Simulation summary

Q: What does r²SCAN+rVV10 give for the barium silver phosphide BaAgP (space group P63/mmc)?
A: The calculated band gap is 0.39 eV.